Computed values

Crystal & Symmetry & Case & Method & Average lateral strain [%] \\
\hline
tetragonal TiIr$_{2}$Ga & #139 & -2% uniaxial strain along [001] & r2SCAN & 0.673 \\